When In2La4CaSrN2 in I4/mmm (uniaxially strained by +1.2% along [110]) is calculated with r2SCAN, the average lateral strain is -0.293 %. When 15R-SiC in R3m (uniaxially strained by +0.8% along [11-20]) is calculated with HSE06, the average lateral strain is -0.118 %. When In2Ba3O6 in I4/mmm (uniaxially strained by +1% along [110]) is calculated with r2SCAN, the average lateral strain is -0.250 %. We ran r2SCAN on PdLaSi in I41md (uniaxially strained by +1.5% along [110]) and found that its average lateral strain is -0.489 %. We ran r2SCAN on Al3GaP2Sb2 in P-4m2 (uniaxially strained by +1% along [001]) and found that its average lateral strain is -0.311 %. We ran r²SCAN+D3(BJ) on WMo3Se8 in P-6m2 (-0.75% uniaxial strain along [11-20]) and found that its average lateral strain is 0.144 %. We ran r2SCAN on Al2AsSb in P-4m2 (uniaxially strained by -1.5% along [110]) and found that its average lateral strain is 0.491 %. We ran r2SCAN on Cd5SSe3Te in R3m (uniaxially strained by -2.4% along [11-20]) and found that its average lateral strain is 0.826 %.